Calculated properties

r²SCAN run on Sc3MgCo2 (#123) finished: theoretical band gap Eg = 0.00 eV
HSE run on Tl2Sn2Te3 (#199) finished: theoretical band gap Eg = 0.77 eV
r2SCAN+rVV10 run on Na5TaO5 (#15) finished: theoretical band gap Eg = 2.97 eV
r2SCAN+rVV10 run on Ca3InSb3 (Pnma) finished: theoretical band gap Eg = 0.43 eV
r²SCAN run on HgBF4 (C2) finished: theoretical band gap Eg = 3.24 eV
r²SCAN run on NaAg4As2 (#166) finished: theoretical band gap Eg = 0.00 eV
HSE run on RbTaWO6 (Imma) finished: theoretical band gap Eg = 4.23 eV [observed: RbTaWO6 (Fd-3m): band gap = 3.8 eV (powder)]
HSEsol run on Sr2SiSe4 (#14) finished: theoretical band gap Eg = 3.15 eV
HSE run on rubidium fluoroborate (#125) finished: theoretical band gap Eg = 9.72 eV
HSE run on Mg(N3)2 (I41/amd) finished: theoretical band gap Eg = 5.74 eV
HSE run on K2ZnPdF6 (Fm-3m) finished: theoretical band gap Eg = 3.29 eV
HSE06 with spin-orbit coupling run on Cs2NaLaAs2 (#115) finished: theoretical band gap Eg = 1.94 eV
r2SCAN+rVV10 run on GaAlN2 (P3m1) finished: theoretical band gap Eg = 3.39 eV
HSE run on Li3MgTaO5 (#2) finished: theoretical band gap Eg = 6.13 eV
HSE run on VO (P63/mmc) finished: theoretical band gap Eg = 3.35 eV
r²SCAN run on RbV2S2F (#123) finished: theoretical band gap Eg = 1.72 eV